1. Sc8PdCu2 (C2/m), neutral Cu-on-Sc antisite (site 1 of 4), 33-atom cell: HSE density of states within about 0.4 eV of the Fermi level 0.554 states/eV per atom
2. trigonal GeBrAt (#156), neutral At_Br, 27-atom cell, μ_i = μ_i(pure element): PET-MAD-S 1.6 (machine-learned potential) (remark: doubtful: it includes the strain energy of another functional's geometry) formation energy 0.74 eV
3. Ca2MgCo2 (C2/m): GGA-PBEsol calculated band gap 0.00 eV
4. hexagonal PdSrP (11-20) surface (#187), thickness t = 10.2 Å: HSE work function 3.59 eV